DFT results

the free ion's multiplets gives Sm7Hg6Si2 (space group Cmmm) an effective paramagnetic moment μ_eff of the isolated f-electron ion at 300 K of 1.6 μB.

the free ion's multiplets predicts that EuO5TiY (space group P2_1/m) has an effective paramagnetic moment μ_eff of the isolated f-electron ion at 300 K of 3.1 μB.

the free ion's multiplets predicts that YbOBr (space group P4/nmm) has an effective paramagnetic moment μ_eff of the isolated f-electron ion at 300 K of 4.5 μB.

the free ion's multiplets gives Bi2Sm3 (space group I4/mmm) an effective paramagnetic moment μ_eff of the isolated f-electron ion at 300 K of 1.6 μB.

the free ion's multiplets gives EuKNaO5Ta (space group P4/nmm) an effective paramagnetic moment μ_eff of the isolated f-electron ion at 300 K of 3.1 μB.

the free ion's multiplets gives Ni3Si6U2 (space group Cmmm) an effective paramagnetic moment μ_eff of the isolated f-electron ion at 300 K of 3.7 μB.

the free ion's multiplets gives EuGaO4Zn (space group R3m) an effective paramagnetic moment μ_eff of the isolated f-electron ion at 300 K of 3.1 μB.

the free ion's multiplets gives ytterbium arsenate (space group Cmcm) an effective paramagnetic moment μ_eff of the isolated f-electron ion at 300 K of 4.5 μB.

the free ion's multiplets predicts that CuP2Sm (space group I4/mmm) has an effective paramagnetic moment μ_eff of the isolated f-electron ion at 300 K of 1.6 μB.

the free ion's multiplets predicts that CeCs2I6Na (space group Fm-3m) has an effective paramagnetic moment μ_eff of the isolated f-electron ion at 300 K of 2.6 μB.

the free ion's multiplets predicts that ytterbium oxychloride (space group R-3m) has an effective paramagnetic moment μ_eff of the isolated f-electron ion at 300 K of 4.5 μB.

the free ion's multiplets gives cerium dodecaboride (space group Fm-3m) an effective paramagnetic moment μ_eff of the isolated f-electron ion at 300 K of 2.6 μB.

the free ion's multiplets predicts that Bi3MgSm5 (space group P6_3/mcm) has an effective paramagnetic moment μ_eff of the isolated f-electron ion at 300 K of 1.6 μB.

the free ion's multiplets gives terbium disulfide (space group P2_1/c) an effective paramagnetic moment μ_eff of the isolated f-electron ion at 300 K of 9.7 μB.

the free ion's multiplets gives CSm3Sr (space group Pm-3m) an effective paramagnetic moment μ_eff of the isolated f-electron ion at 300 K of 1.6 μB.

the free ion's multiplets gives As4Eu2LaPd4 (space group Pmmm) an effective paramagnetic moment μ_eff of the isolated f-electron ion at 300 K of 7.9 μB.

the free ion's multiplets gives Bi3CuSm3Y2 (space group P6_3/mcm) an effective paramagnetic moment μ_eff of the isolated f-electron ion at 300 K of 1.6 μB.

the free ion's multiplets gives SbSmY (space group I4/mmm) an effective paramagnetic moment μ_eff of the isolated f-electron ion at 300 K of 1.6 μB.